At the r2SCAN level, an O atom (bonded to 4 In; 3.95 Å from the defect) at an O vacancy holding one H (charge +1; as H on metal; the missing O was bonded to 4 In; nearest metals In at 2.0 Å, In at 2.2 Å, In at 2.2 Å, In at 2.3 Å and Ga at 3.3 Å) in amorphous In-Ga-Zn oxide (In:Ga:Zn = 3:2:1) (remark: such values missed their lab check; a learned potential made the glass) shows a ¹⁷O quadrupole coupling constant (C_Q) of 2.69 MHz and a η_Q of 0.85.
According to r2SCAN, a complex of a Ge substitutional on Zr and a Si substitutional on Zr (Ge(Zr)–Si(Zr)) in monoclinic O2Zr (charge state -2) has a Bader effective charge of an individual O atom at a distance of 3.0 Å from the defect center of -1.31 e, a Bader effective charge of an individual O atom at a distance of 3.1 Å from the defect center of -1.30 e, a Bader effective charge of an individual O atom at a distance of 3.4 Å from the defect center of -1.53 e, a Bader effective charge of an individual O atom at a distance of 3.5 Å from the defect center of -1.33 e, a mean QTAIM charge q(O) of 2 atoms 4.0 Å from the centre of the defect of -1.31 e and a Bader effective charge of an individual O atom at a distance of 4.4 Å from the defect center of -1.32 e.
At the ωB97M-V//r2SCAN+rVV10 level, the etch reaction GaF3(s) + H2O(g) → GaF2(OH)(g) + HF(g) of GaF3 bulk phase in R-3c (remark: only r2SCAN+rVV10 has a lab check's verdict) shows an overall reaction energy, normalized per atom removed of 2.91 eV.
At the HSE06 on r2SCAN geometries level, interstitial Ge at the Lomer edge dislocation in Ge in Fd-3m (Burgers vector 1/2⟨110⟩, line along ⟨110⟩, glide plane (001), core structure: 5/7 ring, one defect per 16.1 Å of line) (remark: the same calculation in r2SCAN missed its lab check in Si; an electronic state is unsure; the crystal between the cell's cores is strongly sheared) shows an E_b to the dislocation (E_b > 0 attractive), E_F − E_VBM = 0.05 eV of 1.58 eV and an E_b to the dislocation (E_b > 0 attractive), E_F − E_VBM = 0.14 eV of 1.76 eV.
At the r2SCAN+rVV10 on rescaled r2SCAN geometries level, vacancy-trapped bromine in Ta in No. 229 (Br coordinated by 11 Ta, vacancy formation energy included, Br from HBr releasing H2) (remark: not checked against measurements) shows an E_sol (no ZPE) of 2.38 eV and a solution energy with zero-point vibrational energy (ZPVE) evaluated at the r2SCAN level of 2.36 eV.
At the r2SCAN level, a complex of a Cl substitutional on C and the O interstitial (Cl(C)–O(i)) in 4H-CSi (4H polytype, -1 charge state, C site with 4 Si neighbors at 1.89 Å) shows a mean QTAIM charge q(Si) of 2 atoms 1.8 Å from the centre of the defect of 2.79 e, a Bader effective charge of an individual Si atom at a distance of 2.6 Å from the defect center of 2.74 e, a mean QTAIM charge q(C) of 4 atoms 2.9 Å from the centre of the defect of -2.72 e, a Bader effective charge of an individual Si atom at a distance of 2.9 Å from the defect center of 2.69 e, a Bader effective charge of an individual Si atom at a distance of 3.0 Å from the defect center of 2.78 e and a Bader effective charge of an individual Si atom at a distance of 3.1 Å from the defect center of 2.05 e.
According to r2SCAN on r2SCAN+rVV10 geometries, one Ar atom in amorphous-phase Hf2Si2O5N2 (remark: not checked against measurements; a learned potential made the glass; in some cells what the saddle joins is unconfirmed, or the top is approximate, as no saddle converged, or the energy may include a settling of the glass) has a diffusion energy barrier ΔE_diff (top of the easiest pathway through the glass, with the lowest-energy site as zero), median value for 5 cells of 3.24 eV.
At the PBEsol level, the band of the O-H stretch of weakly hydrogen-bonded OH bonded to two Al (one mode per cell) at the reacting site after the step O-H* + Hf(MeCp)2Me(OMe) → O-Hf(MeCp)2(OMe)* + CH4 on hydroxylated α-Al2O3(0001) surface with 15.3 bridging OH groups per nm² (cell covering 1.4 square nanometres) (remark: not checked against measurements; the product may have lower forms; rough, from few k-points) shows an in-plane infrared intensity I_x + I_y per cell of 40 km/mol.
At the rev-vdW-DF2 level, the band of the rock of SiH2 bonded to two O (mixed with the skeletal bend at SiH2 bonded to two O; one mode per cell) at the reacting site after the step O-H* + O-SiH2(NHtBu)* → (O)2SiH2* + tBuNH2 (earlier: SiH2(NHtBu)2 binds at O-H and loses NHtBu as tBuNH2) on amorphous InGaZnO4 surface model (OH coverage = 6.9 nm⁻²) (cell covering 1.2 square nanometres) (remark: such values missed their lab check in r2SCAN+rVV10; one small patch, and a learned potential made the glass; the product may have lower forms) shows a harmonic wavenumber of 665 cm⁻¹.
According to LAK on r2SCAN geometries, O-doped InN (P63mc, 2.78% of N sites substituted, 8.9×10²⁰ cm⁻³) (periodically repeated neutral dopants, lattice constants fixed at the undoped r2SCAN values, no SOC) (remark: not checked against measurements) has a doping-induced valence band edge shift (aligned at the host cores) of -0.040 eV, a spectral weight P_Km(k) of the valence band edge state of 95 %, a proportion of the VBM wavefunction residing on O of 0.4 %, a CBM shift upon doping, with host-core alignment of -0.111 eV, an unfolded spectral weight of the conduction band minimum of 99 % and a CBM weight on O of 1.0 %.
At the harmonic transition-state theory on RPBE//rev-vdW-DF2 level, the reaction HBr* → Br* + H* on Si/Ti-terminated C54-TiSi2(131) (axes a < b < c) (remark: probably too high; no saddle, as the path falls straight to the products) shows a lg(k_rev/s⁻¹) at 300 °C, site-normalised, unit coverages of 0.0 and a reactive sticking coefficient at 300 °C (log10) of -0.1.
At the r2SCAN level, nitrogen incorporated in place of oxygen in an amorphous Ga-Zn-O network (Ga-to-Zn ratio of 1 to 1) (site average) (remark: a learned potential made the glass; not checked against measurements, and a related check on crystals missed; a single hole may be bound too weakly) shows a (0/+1) thermodynamic transition level below the conduction band edge of 1.48 eV, a (-1/0) thermodynamic transition level below the conduction band edge of 0.84 eV, a (0/+1) thermodynamic transition level above the valence band edge of 0.23 eV and a (-1/0) thermodynamic transition level above the valence band edge of 0.87 eV.
At the RPBE on r2SCAN geometries level, interstitial Sb (Sb(i)) diffusion in CTa2 in No. 164 (remark: not checked against measurements) shows an in-plane migration barrier, (001) plane of 3.10 eV, an upper bound on the barrier to 3D long-range migration, E_m of 3.77 eV, a highest saddle-point energy along the Sb diffusion path relative to bulk Sb of 11.47 eV, an energy of the true interstitial relative to the lowest-energy configuration, in which it occupies a host site of 1.13 eV and a direct interstitial hopping barrier (no intermediate substitutional configuration) of 2.00 eV.
According to r2SCAN, an O atom (neighbours Zn at 1.98 Å (which has 4 O), Zn at 1.98 Å (4 O), Zn at 2.07 Å (4 O), In at 2.17 Å (5 O); 2.45 Å from the defect) at an O vacancy holding one H (charge +1; as H on metal; the missing O was bonded to 2 In and 2 Zn; nearest metals In at 1.8 Å, In at 2.1 Å, Zn at 2.4 Å, Zn at 2.7 Å and Zn at 2.9 Å) in amorphous oxide with a metal composition of In:Ga:Zn = 5:1:6 (remark: not checked against measurements; a learned potential made the glass; includes a lasting rearrangement of the glass; without the cell's charged background, about 0.2 eV higher per unit of positive charge; with the core hole its sign may differ) has an initial-state O 1s core-level binding energy shift relative to the O average in the defect-free film of 0.83 eV and an initial-state chemical shift of the O 1s XPS binding energy from the same atom's defect-free value of 0.40 eV.
According to HSE06, N on Si's site near the interface of SiO2 on Si0.75Ge0.25(001) strained to Si (located in Si0.75Ge0.25, interface 1 at a distance of 3.8 Å) (remark: one site in one model; shallow levels aren't counted) has an equilibrium trap charge state with the Fermi level at E_v of Si0.75Ge0.25 of 0.00 e and a stable charge state for the Fermi level at the Si0.75Ge0.25 conduction band minimum of -1 e.
According to RPBE, interstitial N at the Σ5 (210)[001] symmetric tilt grain boundary in fcc Cu (GB coverage of one N atom per 0.14 nm², uniaxial strain along the GB normal at 0 K with no lateral strain, 30-site bicrystal supercell, shortest dimension 3.6 Å, 12 Å between GBs, zero strain at the solute-free bicrystal length, positive in tension) (remark: a rearranged structure's, as it has already given way in part) has a normal stress at 30% elongation of 12.1 GPa, a normal stress at 30.75% elongation of 12.3 GPa, a normal stress at 36% elongation of 10.3 GPa, a normal stress at 39% elongation of 11.3 GPa and a normal stress at 42% elongation of 11.4 GPa.
According to CCSD(T)//ωB97X-D3(BJ), the gas-phase dissociative electron attachment e⁻ + MoOCl(NEtMe) → MoO(NEtMe) + Cl⁻ (remark: not checked against measurements; some of this molecule's thresholds have a large triples correction; a ground state's spin is unsure) has a thermochemical onset at 0 K of 0.88 eV.
According to harmonic transition-state theory on rev-vdW-DF2, Co(CH2CHCH2)(CO)3* → Co(CH2CHCH2)(CO)2* + CO* on Cl-precovered, Si-terminated CoSi2(111) (8.1 Cl/nm²) (1.49 nm² of surface per periodic cell) (remark: this method missed its lab check on clean surfaces' barriers; the layer rearranges into a higher form than its reference, and a lower one may exist; the barrier may be far too high, as the top wasn't joined to the reactant; any barrier to entering the layer is left out; no saddle, as the path falls straight to the products; may be too fast, as any rise to the separated fragments isn't counted) has a log10 of the reactive sticking coefficient at 300 °C, neglecting site blocking by the layer of -7.0.
At the r2SCAN+rVV10 level, the reaction HF(g) → F(surface) + 1/2 H2(g) on initially clean W(100) after adsorption of 10.0 F atoms per nm² (simulation cell with a 0.80 nm² cross-section parallel to the surface) (remark: this method missed its lab check; r2SCAN+rVV10's magnetism here may be an artefact) shows an average ΔE of reaction over the coverage range from zero to the present coverage of -1.95 eV.
At the r2SCAN with half a core hole level, an O atom (neighbours Ga at 1.77 Å (which has 3 O), Zn at 1.98 Å (4 O), Zn at 2.04 Å (4 O); 3.35 Å from the defect) at an O vacancy (charge +2; the missing O was bonded to 1 Ga and 2 Zn; nearest metals Zn at 1.7 Å, Ga at 2.6 Å, Zn at 3.1 Å, Zn at 3.2 Å and Ga at 3.3 Å) in amorphous ternary oxide containing gallium and zinc in a mole ratio of 1 to 2 (remark: such values missed their lab check; a learned potential made the glass) shows a chemical shift of the O K absorption edge onset vs. the same atom with the defect absent of -1.10 eV and an O K-edge XANES centroid shift (same atom, with defect minus without) of -0.46 eV.
According to harmonic transition-state theory on RPBE//rev-vdW-DF2, the reaction RuOF4* + H* → RuOF3* + HF* on Ru(0001) precovered with 11.8 H per nm² (1.02 nm² cell) (remark: the barrier may be too low, as DFT didn't follow the whole path; DFT didn't follow the whole path; may be too fast, as any rise to the separated fragments isn't counted) has a lg(k_f/s⁻¹) at 200 °C, site-normalised, unit coverages of 6.3, a lg(k_f/s⁻¹) at 300 °C, site-normalised, unit coverages of 7.7 and a lg(k_f/s⁻¹) at 400 °C, site-normalised, unit coverages of 8.6.
At the DD-RSH-CAM level, the Mg interstitial (Mg(i)) in Al4AsSb3 in No. 215 (ordered alloy) (remark: a further charge may be stable; a lower state may be missing; this method missed its lab check) shows a max. stable charge state q of 2 e.
At the harmonic transition-state theory on rev-vdW-DF2 level, the decomposition of surface-bound CH3CH2I to surface-bound CH3CHI and H on Ir(111) with 2.9 coadsorbed PF3 per nm² (1.03 nm² of surface per periodic cell) (remark: this method missed its lab check on clean surfaces' barriers; further bonds break past the saddle) shows a log10 of the rate constant of the forward reaction in s⁻¹ at 200 °C of 2.7, a log10 of the rate constant of the forward reaction in s⁻¹ at 300 °C of 4.3 and a log10 of the rate constant of the forward reaction in s⁻¹ at 400 °C of 5.5.
At the ωB97M-V//r2SCAN+rVV10 level, the etch step (*Si)2SiCl2 + F2(g) → (*Si)SiCl2F + *SiF (F2 breaking the Si-Si back bond; once the site has reacted with 1 Cl2) on Si(111) with one Cl on each top Si atom (simulation cell with a 1.15 nm² cross-section parallel to the surface) (remark: not checked against measurements; an adsorbed atom starts beneath the surface; includes the strain of a crowded layer) shows a reaction energy ΔE_r from the isolated reactants to the product of -8.04 eV.
According to harmonic transition-state theory on rev-vdW-DF2, the reaction Rh(EtCp)(cod)* + O* → Rh(cyclo[CH2CH2CHCHCH2CHCHCH])(EtCp)* + OH* on Rh(211) precovered with 7.9 O per nm² (1.78 nm² cell, cod: 1,5-cyclooctadiene) (remark: this method missed its lab check on clean surfaces' barriers; the layer rearranges into a higher form than its reference, and a lower one may exist; may be too fast, as any rise to the separated fragments isn't counted) has a lg(k_f/s⁻¹) at 200 °C, site-normalised, unit coverages of 0.8, a lg(k_f/s⁻¹) at 300 °C, site-normalised, unit coverages of 2.8 and a lg(k_f/s⁻¹) at 400 °C, site-normalised, unit coverages of 4.2.
According to r2SCAN, an H atom (neighbours Zn at 1.74 Å (which has 2 O), Zn at 1.79 Å (3 O), Zn at 2.09 Å (4 O), Zn at 2.17 Å (4 O); nearest O at 2.51 and 2.59 Å) at an O vacancy holding one H (charge -1; as H on metal; the missing O was bonded to 1 In and 2 Zn; nearest metals Zn at 1.2 Å, In at 1.8 Å, Zn at 2.0 Å, Zn at 3.2 Å and Zn at 3.3 Å) in amorphous oxide with a metal composition of In:Ga:Zn = 2:1:3 (remark: such values missed their lab check, which had only other elements; a learned potential made the glass; it may ionize in a larger cell; metals trap two of the electrons, and in HSE06 such forms are almost never as stable as charge +1) has a ²H quadrupole coupling C_Q (eQV_zz/h) of -0.034 MHz and a η_Q of 0.60.
According to DD-RSH-CAM, a Sr substitutional on Hf (Sr(Hf)) in 1T-HfS2 has a max. stable charge state q of 2 e and a lowest thermodynamically stable charge state of -2 e.
At the LAK on r2SCAN+rVV10 geometries level, 2H-phase WS2 (P63/mmc) with 4.17% Tc-for-W substitution (dopant concentration 7.7×10²⁰ cm⁻³) (bulk, supercell with neutral dopants, fixed undoped r2SCAN+rVV10 lattice, Wyckoff site symmetry mm2, spin-orbit coupling omitted) (remark: not checked against measurements; another form is close in energy, and other methods may prefer it) shows a mean energy of the lowest Tc d resonance in the majority spin channel of the conduction band relative to the VBM of 1.35 eV, a lower band edge of the lowest majority-channel Tc d resonance in the conduction band with respect to the VBM of 1.21 eV, a lowest majority-spin Tc d CB resonance, upper edge above E_v of 1.48 eV, a fractional occupation of the lowest-energy majority-spin Tc d level in the CB of 0.0 % and a technetium share of the lowest majority-spin Tc d band in the conduction band of 30 %.
According to PBE0-D3(BJ)/SMD//B3LYP-D4 with no outer waters, the aqueous conversion of [VO(C6H5O7)(OH)(H2O)]⁻ (distorted octahedral, singlet, ligand bound by 1 alcohol O and 2 carboxyl O, protonated at carboxyl O) to [VO2(C6H6O7)(H2O)]⁻ (trigonal bipyramidal, singlet, ligand bound by 1 alcohol O and 1 carboxyl O, protonated at carboxyl O ×2) (balanced by liquid water; ligand, in any protonation state: citrate) (remark: not checked against measurements) has a standard Gibbs energy difference (products − reactants) at 25 °C of -4.5 kJ mol⁻¹.
At the r2SCAN level, a Zn atom (bonded to 4 O; 2.74 Å from the defect) at an O vacancy holding one H (charge +1; as H on metal; the missing O was bonded to 2 In and 2 Zn; nearest metals Zn at 1.9 Å, In at 2.2 Å, In at 2.4 Å, Zn at 2.7 Å and Zn at 3.6 Å) in amorphous ternary oxide containing indium and zinc in a mole ratio of 1 to 5 (remark: such values missed their lab check; a learned potential made the glass) shows a C_Q(⁶⁷Zn) of -25.0 MHz and a η_Q of 0.42.
According to PBEsol, tungsten substituted on a Ti site at the CSL interface between C54-type TiSi2(001) and Ta-terminated WC-type TaN(0001) (one solute atom per 1.38 nm², matched at 7:19 surface cells, rotated by 4.2°, TaN strained by -1.2% and -1.8%, with a the shortest axis and c the longest) (remark: the same calculation in r2SCAN missed its lab check; an idealized interface, with no sites tried inside the TaN; the conductor would break within itself first) has a Rice-Wang ΔW_sep per solute, solute retained on the cleaved TaN surface (< 0 embrittling) of 3.71 eV.
According to r2SCAN, a Ga atom (bonded to 5 O; to 4 O without the defect; 2.48 Å from the defect) at interstitial H (charge -1; as a hydroxyl; nearest metals Ga at 2.5 Å, Ga at 2.6 Å, Ga at 2.8 Å, Ga at 3.0 Å and Ga at 3.2 Å) in amorphous In-Ga oxide (In:Ga = 1:5) (remark: such values missed their lab check; a learned potential made the glass; metals trap two of the electrons, and in HSE06 such forms are almost never as stable as charge +1; includes a lasting rearrangement of the glass; the sign means little, as η is near 1) has a C_Q(⁷¹Ga) of -10.5 MHz and a η_Q of 0.99.